{"compound": "Sc3VP4", "space_group": "P3m1", "method": "r²SCAN", "remark": "without LO-TO splitting", "top optical phonon [cm⁻¹]": 372}